{"compound": "amorphous SiO₂ with a surface OH density of 4.1 nm⁻²", "system": "reaction O-H* + WF6 → O-WF5* + HF (first ligand exchange), cell area 1.45 nm²", "method": "RPBE//r2SCAN+rVV10", "remark": "r2SCAN+rVV10 missed its lab check on barriers; one patch of a glass that a learned potential made", "largest minimum-to-saddle energy rise [eV]": 0.86, "transition state energy ETS referenced to the non-interacting reactants [eV]": 1.08, "ΔE‡_rev, largest minimum-to-saddle increase [eV]": 0.82}